r2SCAN ΔSCF on r2SCAN+rVV10 geometries gives a surface Ti atom (bonded to 5 O, and to O of the adsorbate; 1.2 Å below the adsorbate-free surface's top heavy atom; one of 2 alike) beside reacted acetylacetone (enol) (split into C5H7O2 (on Ti) and H (on O)) on bare rutile TiO2(110) (coverage 0.87 per nm²) (remark: its calibration, in a metal, may not carry over; other products may be lower; less sure, as electrons probably drifted into a level that the hole pulls down; less sure for a transition metal in a compound) a Ti 2p3/2 binding energy (referenced to the vacuum level of the adsorbate-free surface, calibrated to one measured line) of 463.93 eV.